Crystal & Space group & Case & Theory & Remark & Ionisation energy [eV] \\
\hline
RhTaO$_{4}$ & I4$_{1}$md & (1 1 0) slab, thickness t = 4.7 Å & revTPSS & - & 7.2 \\
GeBiSbTe4 & R3m & sheet, 2 layers & PBE & doubtful & 4.6 \\
GaSe & - & neutral Se vacancy (V$_{\mathrm{Se}}$) in a sheet, +2% in-plane biaxial strain, 36-atom supercell & PW91 & - & 5.5 \\
ZnSe & - & (110) slab, approximately 12 Å thick, with S on the outermost Se sites & HSE06 & - & 6.4 \\
Mg$_{2}$ZnO$_{3}$ & Immm & (0 0 1) slab, thickness t = 4.5 Å & PBE & - & 3.9 \\
MnSb$_{2}$F$_{12}$ & - & substitutional Sn on the Sb site (Sn$_{\mathrm{Sb}}$) in a sheet, dopant: Sn, 16.7% & r²SCAN & doubtful & 8.9 \\
rock salt PbSe & - & (0 0 1) slab, thickness t = 15.3 Å & PBEsol & - & 4.4 \\
Pt$_{3}$Se$_{2}$S$_{4}$ & - & free-standing 2D crystal & HSE06 & - & 6.7 \\
InGaPSb & R3m & (11$\bar{2}$0) slab, thickness t = 8.6 Å & LDA & - & 4.9 \\
Al$_{4}$P$_{2}$AsSb & Cm & (0 1 0) slab, thickness t = 6.1 Å & PBE+D4 & - & 5.3 \\
InGa$_{2}$P$_{3}$ & P3m1 & (11$\bar{2}$0) slab, thickness t = 7.9 Å & r²SCAN & - & 5.5 \\
MgGeO$_{3}$ & C2/m & (1 0 0) slab, thickness t = 18.5 Å & HSE06 & - & 9.2 \\